Calculated properties

- Zr2SnB (R-3m, rhombohedral): PBEsol+SOC mean atomic volume 18.8 Å³/atom
- Sr2Mn2OSe2F2 (I4/mmm, tetragonal), collinear AFM, moments changing sign from one (101) plane to the next: PBEsol+U (remark: doubtful: it includes the strain energy of another functional's geometry) total energy relative to the ferromagnetically initialized calculation -193.9 meV per Mn atom
- Cu2Ge3 (P6_3/mmc, hexagonal): HSE06 lowest zone-center optical phonon frequency (negative if imaginary) 47.19 cm⁻¹
- AlCo3 (Pm-3m, cubic): PBEsol+SOC magnetic moment 0.94 μ_B/atom
- Ca4Ir2RuPtN4 (Fmmm, orthorhombic): PET-OMat-S (machine-learned potential) lowest zone-center optical phonon frequency (negative if imaginary) 64.20 cm⁻¹
- ScGaAl2O6 (P-3m1, trigonal), [0001] axis strained uniaxially by -1.5%: r²SCAN strain energy Es 2.170 meV per atom, tension-positive uniaxial stress -4.329 GPa
- C13H10N4S5 (C2, monoclinic), at 1 GPa: Hartree-Fock calculated E_gap 5.65 eV
- Zr2Ir3CuSi4 (P-4m2, tetragonal), under biaxial strain of +3% in the (001) plane: HSE06 calculated E_gap 0.00 eV
- Ni (Pm-3n, cubic): r²SCAN density 9.072 g/cm^3, average distance from each atom to its closest neighbor 2.272 Å, unit-cell parameter a 4.413 Å, mean distance between the Ni site and its first-shell neighbors 2.543 Å; vs experimental value: Ni (cubic, Fm-3m): density 8.9 g/cm³ (293 K)
- Ta8Ru3Mg (P4/mmm, tetragonal): BEEF-vdW mean atomic volume 17.3 Å³/atom
- Fe6SnGe (P4/mmm): r²SCAN electronic density of states near the Fermi level (within about 0.2 eV) 0.402 states/eV per atom, spin polarization near the Fermi level -8.92 %, max. atomic spin moment ms 2.751 μ_B
- Sc5Pt4Sn (P4/mmm), +2.4% uniaxial strain along [100]: r²SCAN (remark: doubtful: the k-mesh, or the interpolation on it, may be too coarse) cell parameter along the c axis 17.63 Å, min. Sc–1NN distance 2.838 Å, mean strain normal to the load axis -1.174 %
- Pd2Cu13 (P-1, triclinic): GGA-PBEsol lowest zone-center optical phonon frequency (negative if imaginary) 103.0 cm⁻¹
- YLuSb (P4/nmm): HSE06 electronic density of states near the Fermi level (within about 0.2 eV) 0.543 states/eV per atom
- CuCd2AlTe4 (I-42m, tetragonal): r²SCAN ΔEf -0.48 eV atom⁻¹
- BeAu2SiTeSe3 (P1, triclinic), in the unit cell of BeAg2SiTeSe3: BEEF-vdW calculated E_gap 0.96 eV